Computed values

Within LDA, triclinic C₂₀H₁₀I₈O₄ (space group No. 2) (remark: doubtful: it includes the strain energy of another functional's geometry) is found to have an E_f of -0.1 eV per atom.

orthorhombic Al3 Cu1 Ir4 (space group No. 47) was studied in PBEsol, where its E_f equals -0.7 eV per atom.

monoclinic Nb2 Sn1 Te6 (space group No. 12) was studied in TM (remark: doubtful: it includes the strain energy of another functional's geometry), where its E_f equals -0.3 eV per atom.

Within LDA, tetragonal Co2 Fe1 In1 (space group No. 123) is found to have an E_f of 0.1 eV per atom.

Within r2SCAN+SOC, hexagonal B2 Pt3 Y1 (space group No. 191) is found to have an E_f of -0.6 eV per atom.

Within HSE06, orthorhombic B2 C1 U1 (space group No. 51) (remark: doubtful: it includes the strain energy of another functional's geometry) is found to have an E_f of -0.5 eV per atom.

Within HSE06, Nb6V5Ni (space group Immm) is found to have an E_f of 0.0 eV per atom.

MoVS2Se2 (space group P-6m2) was studied in rev-vdW-DF2, where its E_f equals -0.9 eV per atom.

trigonal ordered PbZnSe₀.₅Te₁.₅ (space group No. 156) was studied in r²SCAN, where its E_f equals -0.4 eV per atom.

Within mBEEF, rhombohedral Mg1 Pb2 Sn2 Te5 (space group No. 160) (remark: doubtful: it includes the strain energy of another functional's geometry) is found to have an E_f of -0.4 eV per atom.

Within SevenNet-l3i5 (machine-learned potential), Ti2RuNi2Si5 (space group I4mm) (I4mm order with 56% unlike pairs) (remark: doubtful: it relaxed to a cell whose proportions differ from the given one's by over 8%) is found to have an E_f of -0.5 eV per atom.

Within r²SCAN, Mg4La4BiP3O2 (space group Amm2) is found to have an E_f of -1.6 eV per atom.

tetragonal Ag1 Au1 Ti1 (space group No. 107) was studied in HSE06, where its E_f equals -0.2 eV per atom.

Within N12, trigonal Ce1 Mg1 P2 Pt2 (space group No. 164) (remark: doubtful: it relaxed to a cell whose proportions differ from the given one's by over 8%) is found to have an E_f of -1.0 eV per atom.

orthorhombic Hf2 O8 Ti1 V1 (space group No. 21) was studied in PBEsol, where its E_f equals -3.1 eV per atom.

Within r²SCAN, orthorhombic Ag1 Zn5 (space group No. 65) is found to have an E_f of 0.0 eV per atom.